| Crystal | Symmetry | Case | Theory | Surface energy per unit area [J/m2] |
|---|---|---|---|---|
| Co₂PtNb₄Se₁₂ (cobalt platinum niobium selenide) | C2/m | (40-3) face, treated as non-magnetic | r²SCAN+rVV10 | 0.28 |
| Nb12InSn3 | Pmmm | (100) surface | PBEsol | 2.19 |